Crystal	System	Functional	Remark	Result
clean Ir(111)	reaction Ru(EtCp)2 → Ru(EtCp)* + EtCp* (Ru(EtCp)2 = bis(ethylcyclopentadienyl)ruthenium) at a full inhibitor layer of aniline (bound by aniline → aniline*; 1.3 per nm²), less one molecule per cell,, A = 1.59 nm² per cell	r²SCAN+rVV10	not checked against measurements; from a constrained structure, not a true saddle	transition-state energy referenced to the reactants at infinite separation -2.20 eV; E$_{TS}$(inhibited) − E$_{TS}$(uninhibited), each at its best site 0.21 eV
clean W(110)	reaction HfCl4 → HfCl3* + Cl* at a full inhibitor layer of phenylphosphonic acid (bound by PhPO3H2 → PC6H6O3* + ½ H2; 2.0 per nm²), less one molecule per cell,, A = 1.48 nm² per cell	optB88-vdW//r²SCAN+rVV10	not checked against measurements; other bonds change too	transition-state energy referenced to the reactants at infinite separation -3.06 eV; E$_{TS}$(inhibited) − E$_{TS}$(uninhibited), each at its best site -0.61 eV; reaction energy to the adsorbed products, relative to the separated reactants -3.13 eV
a-SiO$_2$ with a surface OH coverage of 4.1 per nm²	reaction O-H* + GaMe3 → O-GaMe2* + CH4 (GaMe3 = trimethylgallium) at a full inhibitor layer of (dimethylamino)trimethylsilane (bound by SiMe3(NMe2) + H* → SiC3H9* + C2H7N; 2.8 per nm²), A = 1.45 nm² per cell	r²SCAN+rVV10	not checked against measurements; one patch of a glass that a learned potential made; the slab has a lower form	transition-state energy referenced to the reactants at infinite separation 0.96 eV; transition-state energy relative to the adsorbed state 1.48 eV; E$_{TS}$(inhibited) − E$_{TS}$(uninhibited), each at its best site 1.38 eV; reaction energy to the adsorbed products, relative to the separated reactants -0.69 eV; reaction energy to the fully separated products, referenced to the separated reactants -1.02 eV
hydroxylated monoclinic HfO2(-111), with 2.3 terminal OH and 2.3 bridging OH per nm²	reaction [C6H6N]* + HfCl4 → Cl* + [C6H6N]HfCl3 at a full inhibitor layer of aniline (bound by aniline + OH* → C6H6N* + H2O; 4.6 per nm²), less one molecule per cell,, 1.31 nm² cell	optB88-vdW//r²SCAN+rVV10	not checked against measurements; from a constrained structure, not a true saddle; the top may be a constrained point on the way into the layer	transition-state energy referenced to the reactants at infinite separation -0.18 eV; transition-state energy relative to the adsorbed state 0.58 eV